Relaxed structures from a DFT study of the aqueous equilibrium [Rh(NH3)5(H2O)]³⁺ + NH3 ⇌ [Rh(NH3)6]³⁺ + H2O

They can include metastable forms and fragments. Learned potentials proposed many of the starting structures.

A dissolved species (18 H, 6 N and 1 Rh atoms, charge +3, singlet), relaxed in B3LYP-D4 in a continuum of water:
25
pbc="F F F"
Rh -0.001 0.001 0
N -1.409 1.173 -1
H -2.087 0.606 -1.519
H -0.991 1.817 -1.679
H -1.954 1.75 -0.351
N 1.381 -1.193 1.012
H 1.685 -0.787 1.903
H 2.231 -1.36 0.464
H 0.997 -2.117 1.233
N 1.547 0.812 -1.142
H 2.429 0.853 -0.621
H 1.346 1.771 -1.443
H 1.74 0.277 -1.995
N -1.559 -0.793 1.14
H -2.327 -1.133 0.551
H -1.97 -0.103 1.777
H -1.27 -1.586 1.721
N -0.245 -1.553 -1.374
H -0.661 -2.388 -0.95
H 0.65 -1.851 -1.775
H -0.845 -1.299 -2.165
N 0.284 1.555 1.365
H -0.369 1.531 2.154
H 0.173 2.476 0.926
H 1.225 1.543 1.77

A dissolved species (18 H, 6 N and 1 Rh atoms, charge +3, singlet), relaxed in B3LYP-D4 in a continuum of water:
25
pbc="F F F"
Rh -0.001 0 -0.001
N 0.012 -1.784 1.085
H -0.849 -2.328 0.976
H 0.778 -2.4 0.793
H 0.132 -1.634 2.092
N -0.362 1.106 1.733
H 0.107 2.018 1.71
H -1.356 1.297 1.89
H -0.023 0.633 2.577
N -0.017 1.785 -1.085
H -0.808 2.38 -0.819
H -0.095 1.638 -2.096
H 0.828 2.346 -0.94
N 0.367 -1.118 -1.726
H 1.317 -1.501 -1.754
H 0.25 -0.576 -2.588
H -0.267 -1.92 -1.801
N -2.043 -0.195 -0.39
H -2.369 -1.164 -0.316
H -2.629 0.354 0.247
H -2.281 0.116 -1.337
N 2.04 0.206 0.381
H 2.316 -0.236 1.264
H 2.629 -0.211 -0.348
H 2.324 1.188 0.453

A dissolved species (18 H, 6 N and 1 Rh atoms, charge +3, singlet), relaxed in B3LYP-D4 in a continuum of water:
25
pbc="F F F"
Rh 0.001 0.001 -0.002
N 1.273 0.074 1.651
H 1.559 -0.86 1.96
H 0.846 0.529 2.463
H 2.138 0.588 1.452
N 1.478 -0.986 -1.1
H 1.85 -0.411 -1.863
H 1.12 -1.843 -1.534
H 2.281 -1.265 -0.529
N -1.262 -0.062 -1.662
H -1.685 0.852 -1.854
H -2.04 -0.719 -1.545
H -0.775 -0.34 -2.519
N -0.765 -1.83 0.645
H -1.788 -1.855 0.595
H -0.431 -2.621 0.085
H -0.52 -2.04 1.617
N -1.486 0.967 1.1
H -1.68 0.486 1.985
H -1.234 1.929 1.346
H -2.379 1.021 0.6
N 0.764 1.838 -0.636
H 0.376 2.146 -1.533
H 0.576 2.59 0.035
H 1.782 1.811 -0.756

A dissolved species with 12 outer waters (42 H, 6 N, 12 O and 1 Rh atoms, charge +3, singlet), relaxed in B3LYP-D4 in a continuum of water:
61
pbc="F F F"
Rh -0.687 -0.228 -0.139
N -1.459 1.652 -0.614
H -2.107 1.632 -1.405
H -0.693 2.295 -0.858
H -1.954 2.066 0.181
N 0.123 -2.097 0.316
H 1.103 -2.021 0.598
H 0.105 -2.709 -0.509
H -0.366 -2.568 1.084
N 0.736 -0.031 -1.653
H 0.844 0.945 -1.941
H 0.521 -0.571 -2.497
H 1.656 -0.336 -1.319
N -2.096 -0.379 1.393
H -3.043 -0.535 1.038
H -2.127 0.495 1.931
H -1.891 -1.15 2.042
N -2.01 -1.124 -1.485
H -2.941 -1.278 -1.091
H -1.667 -2.035 -1.801
H -2.129 -0.544 -2.326
N 0.648 0.642 1.206
H 0.656 0.152 2.113
H 0.433 1.623 1.403
H 1.607 0.623 0.852
O 2.927 -2.996 -1.814
H 1.973 -3.169 -2.006
H 3.286 -3.845 -1.516
O -1.075 -2.717 3.011
H -0.492 -2.059 3.463
H -1.558 -3.172 3.715
O 3.42 -0.851 -0.225
H 3.267 -1.098 0.699
H 3.255 -1.672 -0.755
O 1.088 3.184 -0.959
H 1.951 2.703 -0.868
H 1.262 3.917 -1.567
O 0.46 -0.655 3.891
H -0.148 0.037 4.264
H 1.186 -0.74 4.526
O 3.459 1.866 -0.739
H 4.047 2.241 -0.066
H 3.459 0.895 -0.568
O -0.141 -1.455 -4.336
H -0.748 -0.68 -4.284
H 0.551 -1.21 -4.967
O -1.257 1.266 4.727
H -2.057 0.904 5.137
H -1.571 1.725 3.909
O -1.861 0.663 -3.891
H -2.515 0.871 -4.576
H -1.397 1.5 -3.726
O 0.155 3.893 1.516
H 0.913 4.024 2.106
H 0.539 3.698 0.625
O -2.016 2.508 2.391
H -2.738 3.138 2.535
H -1.239 3.053 2.106
O 0.244 -3.344 -2.396
H 0.089 -2.718 -3.144
H 0.017 -4.222 -2.736
